## amorphous In-Zn-O with In:Zn = 2:1, In atom (bonded to 5 O; 3.14 Å from the defect) at an O vacancy (charge +2; the missing O was bonded to 2 In and 1 Zn; nearest metals In at 2.4 Å, Zn at 2.6 Å, In at 2.8 Å, In at 3.0 Å and In at 3.1 Å)
r2SCAN meta-GGA results
remark: such values missed their lab check, which had only other elements; a learned potential made the glass
indium-115 quadrupolar coupling C_Q: 258 MHz
η (EFG): 0.37

## amorphous In-Zn-O with In:Zn = 5:1, In atom (with a share of the trapped electrons; neighbours O at 2.16, 2.20, 2.21 and 2.22 Å; nearest metal In at 2.88 Å; 1.73 Å from the defect) at an O vacancy (charge 0; the missing O was bonded to 3 In; nearest metals In at 1.6 Å, In at 1.7 Å, In at 2.0 Å and In at 3.8 Å)
HSE06 on r2SCAN geometries results
remark: such values missed their lab check, which had only other elements; a learned potential made the glass
indium-115 quadrupolar coupling C_Q: 195 MHz
η (EFG): 0.47

## amorphous-phase In2O3, In atom (bonded to 5 O; 2.60 Å from the defect) at two interstitial H from a split H2 (charge 0; as one H on metal and a hydroxyl; the metals nearest to either H are In at 1.9 Å, In at 2.1 Å, In at 2.6 Å, In at 2.6 Å and In at 3.1 Å)
r2SCAN meta-GGA results
remark: such values missed their lab check, which had only other elements; a learned potential made the glass; includes a lasting rearrangement of the glass
indium-115 quadrupolar coupling C_Q: -324 MHz
η (EFG): 0.60

## amorphous In-Ga-Zn oxide (In:Ga:Zn = 3:2:1), In atom (bonded to 5 O; to 6 O without the defect; 2.40 Å from the defect) at an O vacancy holding one H (charge -1; as H on metal; the missing O was bonded to 1 In, 1 Ga and 2 Zn; nearest metals Ga at 1.8 Å, Zn at 2.1 Å, In at 2.4 Å, Zn at 2.7 Å and Ga at 3.2 Å)
LAK on r2SCAN geometries results
remark: such values missed their lab check, which had only other elements; a learned potential made the glass; it may ionize in a larger cell; metals trap two of the electrons, and in HSE06 such forms are almost never as stable as charge +1
indium-115 quadrupolar coupling C_Q: -203 MHz

## amorphous In-Ga-O with In:Ga = 2:1, In atom (bonded to 5 O; to 6 O without the defect; 2.65 Å from the defect) at an O vacancy (charge +2; the missing O was bonded to 2 In and 1 Ga; nearest metals Ga at 2.6 Å, In at 2.6 Å, In at 2.8 Å, In at 3.2 Å and In at 3.4 Å)
LAK on r2SCAN geometries results
remark: such values missed their lab check, which had only other elements; a learned potential made the glass; includes a lasting rearrangement of the glass
indium-115 quadrupolar coupling C_Q: 261 MHz